Compound, Space group, Functional, Result
Ca2MgAs2, Cmc21, r²SCAN+rVV10, slope of E_g versus pressure -73.3 meV/GPa; theoretical band gap volume deformation potential 3.40 eV; theoretical rate of change of the minimum vertical gap with the natural logarithm of volume 2.80 eV; bulk modulus 46.4 GPa
Nb3Cs2O5Cl7, "C2/c, No. 15", r²SCAN+rVV10, modulus of rigidity (G) 18.6 GPa; Young's modulus E 47.5 GPa; Poisson coefficient 0.28; D_calc 3.64 g/cm^3; bulk modulus 28.9 GPa; elastic anisotropy index Aᵁ 2.2
C7H6S5, P-1, r²SCAN+rVV10, average Bader charge of C -0.24 e; average Bader charge of H 0.04 e; average Bader charge of S 0.29 e
CaFeInO4, Cmcm, r²SCAN+U, electric field gradient V_zz at In 13.0 ×10²¹ V/m²; asymmetry parameter η of the In EFG tensor 0.61; size of the In NMR quadrupolar coupling C_Q 243 MHz; position of the highest-frequency peak in the indium NQR spectrum 39.3 MHz
Pt3FeSc2Si4, "P-4m2, No. 115", DFT-r2SCAN, modulus of rigidity (G) 45.5 GPa; Young's modulus E 124 GPa; Poisson coefficient 0.37; D_calc 8.87 g/cm^3; bulk modulus 155 GPa; elastic anisotropy index Aᵁ 1.2
RuKRbF6, "P312, No. 149", DFT-r2SCAN, first-neighbor distance r(Ru–F) 1.93 angstrom; first-neighbor distance r(K–F) 2.60 angstrom; first-neighbor distance r(Rb–F) 2.84 angstrom
Cu3Mn4Y2C3, "C2/c, No. 15", DFT-r2SCAN, volume per atom 12.9 A^3/atom
Ba4RhO6, I4/mmm, DFT-HSE06, largest absolute integrated magnetization in any Rh atomic sphere 0.49 Bohr magnetons; largest absolute integrated magnetization in any O atomic sphere 0.16 Bohr magnetons
EuPt4Ag, F-43m, DFT-r2SCAN, colour parameter L* 80; color coordinate a* 4; CIELAB yellow-blue coordinate b* 4; colour coordinate C* (CIELAB) 6
In5NiLa3, "P-62m, No. 189", DFT-r2SCAN, occupation n_5d per La atom 2.2; centre of gravity of the occupied La 5d states with respect to the Fermi energy -1.83 eV; occupation n_4f per La atom 0.1; centre of gravity of the occupied La 4f states with respect to the Fermi energy -1.32 eV; occupation n_3d per Ni atom 8.8; centre of gravity of the occupied Ni 3d states with respect to the Fermi energy -1.71 eV
AlAu3Sc, "C2/m, No. 12", DFT-r2SCAN, D_calc 12.6 g/cm^3
GaKI2, "Cm, No. 8", r²SCAN+rVV10 shifted to the HSE06 gap, theoretical absorption threshold measured from the band-gap energy 0.07 eV; lowest photon energy with direct absorption coefficient α_dir ≥ 10 μm⁻¹ 3.19 eV; α_direct at λ = 589 nm 0.00 per μm; ideal PCE at 0.5 μm absorber thickness (direct transitions only) 10.2 %
Sr4PI5, C2/m, r²SCAN+rVV10, CBM effective mass 0.58 m0
Zn4VNb, "F-43m, No. 216", DFT-r2SCAN, formation energy per atom -0.12 eV atom⁻¹
HgCrBr3, R-3, r²SCAN+U+rVV10, mean atoms-in-molecules (AIM) basin volume for Hg 41.3 Å^3; mean atoms-in-molecules (AIM) basin volume for Cr 10.0 Å^3; mean atoms-in-molecules (AIM) basin volume for Br 31.7 Å^3
Bi2Ru2Y7, "Imm2, No. 44", DFT-r2SCAN, first-neighbor distance r(Y–Ru) 2.83 angstrom; first-neighbor distance r(Y–Bi) 3.13 angstrom